Within r2SCAN meta-GGA, InCu$_{2}$ScO$_{4}$ (C2/m) (remark: doubtful) is found to have a hole conductivity effective mass (directional harmonic mean) of 3.371 m_0. Mo$_{2}$TaN$_{3}$ (P$\bar{6}$m2) (under uniaxial strain of +1% in the [0001] direction) was studied in PET-OMat-S (machine-learned potential), where its energy relative to the unstrained structure equals 2.145 meV per atom and its axial stress under uniaxial loading (tensile positive) equals 6.447 GPa. ScInO3 (R32) (+2% biaxial strain in the (0001) plane, other dimensions held) was studied in PBE0, where its calculated minimum direct band gap equals 5.105 eV. Within r2SCAN meta-GGA, Al$_{3}$As$_{2}$Sb (P3m1) (biaxial ε$_{∥}$ = +1%, (10$\bar{1}$0) plane) is found to have a hole conductivity effective mass (directional harmonic mean) of 0.255 m_0, an energy relative to the unstrained structure of 2.158 meV per atom and an average in-plane normal stress (+ tensile, − compressive) of 1.367 GPa. Within DFT (PBE), Sc$_{2}$Ge$_{2}$S$_{5}$ (P$\bar{3}$m1) is found to have an effective mass of electrons of 0.37 m_0. Ca3PbF8 (P4/mmm) was studied in DFT (PBE), where its effective mass of electrons equals 1.39 m_0. Sn$_{8}$S$_{3}$Se$_{5}$ (C2/m) was studied in PW91, where its ΔH$_{f}$ equals -0.50 eV atom⁻¹. Within DFT-LDA, AgMn (Pm$\bar{3}$m) (remark: not the ground state) is found to have a net spin moment of 1.93 μ_B/atom.